Mo((CH3)3CNH2)((CH3)3CN)N adsorbed on Mo/N-terminated β-Mo2N(001) was studied in r²SCAN+rVV10//rev-vdW-DF2 (remark: the same calculation in rev-vdW-DF2 missed its lab check), where its formation energy (against Mo(s), CH4(g), NH3(g) and H2(g)) equals 3.86 eV.
Within r2SCAN, F at an interstitial site in amorphous InGaZnO4 formed by cooling at 3 K/ps (at a site where it rests at charge -1 as a fluoride ion, with F bonded to Ga at 2.08 Å, Zn at 2.15 Å, Zn at 2.17 Å, Fermi level at the conduction band minimum, against ½F2) (remark: a learned potential made the glass; not checked against measurements; one site in one model) is found to have a formation energy (charge -1) of -3.23 eV.